Simulation summary

Q: What does DFT-HSE06 give for AgCsI₂ (space group No. 129)?
A: The calculated VBM–CBM gap is 2.34 eV.

Q: What does PBEsol+DMFT give for Au₂MgMnN₂Ni₄ (space group No. 139) ((100)-plane biaxial strain: -2%) (remark: not the ground state)?
A: The calculated VBM–CBM gap is 0.00 eV.